Computed values

r2SCAN run on tetragonal Ca4AgAl (P4/mmm) finished: 4d-projected electron count per Ag site in the occupied bands = 9.9, centroid of the occupied Ag 4d PDOS (EF = 0) = -4.97 eV, 3p-projected electron count per Al site in the occupied bands = 3.1, centroid of the occupied Al 3p PDOS (EF = 0) = -1.35 eV
r2SCAN run on Ac2CuP2O (C2/m) finished: 3p-projected electron count per P site in the occupied bands = 3.7, phosphorus 3p band centre (filled states only, valence band top at zero) = -2.84 eV, 2p-projected electron count per O site in the occupied bands = 4.6, oxygen 2p band centre (filled states only, valence band top at zero) = -4.13 eV
r2SCAN run on hexagonal Hf2Mn3Ge (P6_3/mmc) finished: 5d-projected electron count per Hf site in the occupied bands = 3.1, centroid of the occupied Hf 5d PDOS (EF = 0) = -1.99 eV, 3d-projected electron count per Mn site in the occupied bands = 5.7, centroid of the occupied Mn 3d PDOS (EF = 0) = -2.42 eV, 4s-projected electron count per Ge site in the occupied bands = 1.4, centroid of the occupied Ge 4s PDOS (EF = 0) = -9.55 eV
r2SCAN run on hexagonal Ta4Cu3 (P6/mmm) finished: 5d-projected electron count per Ta site in the occupied bands = 4.1, centroid of the occupied Ta 5d PDOS (EF = 0) = -2.19 eV, 3d-projected electron count per Cu site in the occupied bands = 9.6, centroid of the occupied Cu 3d PDOS (EF = 0) = -3.41 eV
r2SCAN run on cubic PtIn2 (Fm-3m) finished: 5d-projected electron count per Pt site in the occupied bands = 9.0, centroid of the occupied Pt 5d PDOS (EF = 0) = -3.49 eV, 5s-projected electron count per In site in the occupied bands = 1.1, centroid of the occupied In 5s PDOS (EF = 0) = -5.92 eV, 5p-projected electron count per In site in the occupied bands = 1.9, centroid of the occupied In 5p PDOS (EF = 0) = -3.60 eV
r2SCAN run on tetragonal Au2AgGa (P4/mmm) finished: 4p-projected electron count per Ga site in the occupied bands = 2.3, centroid of the occupied Ga 4p PDOS (EF = 0) = -4.75 eV
r2SCAN run on Sr2Ni3CuSb4 (P-4m2) finished: 5p-projected electron count per Sb site in the occupied bands = 4.0, centroid of the occupied Sb 5p PDOS (EF = 0) = -3.40 eV
r2SCAN run on Er3SiO4(SeO3)2F (Pnna) finished: 2p-projected electron count per O site in the occupied bands = 4.9, oxygen 2p band centre (filled states only, valence band top at zero) = -2.31 eV, 2p-projected electron count per F site in the occupied bands = 5.6, fluorine 2p band centre (filled states only, valence band top at zero) = -3.26 eV
r2SCAN run on monoclinic AcSbO4 (P2_1/c) finished: 6d-projected electron count per Ac site in the occupied bands = 1.0, actinium 6d band centre (filled states only, valence band top at zero) = -2.24 eV, 5f-projected electron count per Ac site in the occupied bands = 0.4, actinium 5f band centre (filled states only, valence band top at zero) = -1.80 eV, 5s-projected electron count per Sb site in the occupied bands = 0.7, antimony 5s band centre (filled states only, valence band top at zero) = -7.54 eV
r2SCAN run on monoclinic Cr2Mn4Ga3N3 (C2/c) finished: 3d-projected electron count per Cr site in the occupied bands = 4.8, centroid of the occupied Cr 3d PDOS (EF = 0) = -2.63 eV, 3d-projected electron count per Mn site in the occupied bands = 5.5, centroid of the occupied Mn 3d PDOS (EF = 0) = -3.18 eV, 4s-projected electron count per Ga site in the occupied bands = 1.2, centroid of the occupied Ga 4s PDOS (EF = 0) = -6.79 eV
r2SCAN+rVV10 run on tetragonal Cu2FeGeTe4 (I-42m) finished: 4p-projected electron count per Ge site in the occupied bands = 2.4, 5s-projected electron count per Te site in the occupied bands = 1.8, tellurium 5s band centre (filled states only, valence band top at zero) = -11.81 eV, 5p-projected electron count per Te site in the occupied bands = 4.5, tellurium 5p band centre (filled states only, valence band top at zero) = -3.37 eV
r2SCAN run on hexagonal CaRh3Ge2 (P6/mmm) finished: 4d-projected electron count per Rh site in the occupied bands = 8.5, centroid of the occupied Rh 4d PDOS (EF = 0) = -2.54 eV, 4s-projected electron count per Ge site in the occupied bands = 1.4, centroid of the occupied Ge 4s PDOS (EF = 0) = -9.50 eV, 4p-projected electron count per Ge site in the occupied bands = 2.8, centroid of the occupied Ge 4p PDOS (EF = 0) = -3.93 eV